Relaxed structures from a DFT study of cleavage through a sheet of Mn on Rh sites in the (111) plane of Rh (Fm-3m); 4.0 Mn per nm² or 1 per 4 primitive cells of the plane, neutral cell, cut between atomic planes 2.19 Å apart

They can include metastable forms, forms that only their symmetry keeps from distorting, and reference structures, such as a clean host or a free molecule. Many lattices were held, and may come from another functional. Learned potentials proposed many of the starting structures, and made any amorphous part.

A slab (1 Mn and 27 Rh atoms, net moment 4.7 μB), relaxed in r2SCAN with the first 4 atoms held:
28
Lattice="5.3743 0 0 2.6871 4.6543 0 0 0 25.7" pbc="T T F"
Rh 1.343 0.775 12.832
Rh 4.031 0.775 12.832
Rh 2.687 3.102 12.832
Rh 5.374 3.102 12.832
Rh 1.343 0.775 6.287
Rh 4.031 0.776 6.294
Rh 2.688 3.102 6.294
Rh 5.374 3.102 6.294
Rh 2.688 1.552 8.442
Rh 5.373 1.552 8.442
Rh 4.031 3.877 8.442
Rh 6.718 3.878 8.443
Rh 0.001 0 10.619
Rh 2.686 0 10.619
Rh 1.343 2.326 10.619
Rh 4.031 2.327 10.63
Rh 2.687 1.551 15.048
Rh 5.374 1.551 15.048
Rh 4.031 3.878 15.048
Rh 6.718 3.878 15
Rh 0.003 0.001 17.219
Rh 2.684 0.001 17.219
Rh 1.343 2.323 17.219
Rh 4.031 2.327 17.238
Rh 4.031 0.783 19.374
Rh 2.694 3.098 19.374
Rh 5.367 3.098 19.374
Mn 1.343 0.775 19.508

A periodic cell of the crystal with a sheet of the guest (MnRh27, net moment 3.9 μB), relaxed in r2SCAN:
{"group": "R-3m", "cell": {"a": 5.374, "c": 46.163}, "sites": [["Mn", "3a", 0, 0, 0], ["Rh", "6c", 0, 0, 0.1429], ["Rh", "6c", 0, 0, 0.2861], ["Rh", "6c", 0, 0, 0.429], ["Rh", "9e", 0, 0.5, 0], ["Rh", "18h", 0, 0.5, 0.8571], ["Rh", "18h", 0.0001, 0.5, 0.4285], ["Rh", "18h", 0.0008, 0.5004, 0.2858]]}
